First-principles data

Crystal, Symmetry, System, Theory, Density of states within about 0.4 eV of the Fermi energy [states/eV per atom]
intermetallic SrPtGa₆, P4/mmm, "neutral point defect Pt_{Ga} (5-fold site), 32-atom cell", DFT (LDA), 0.336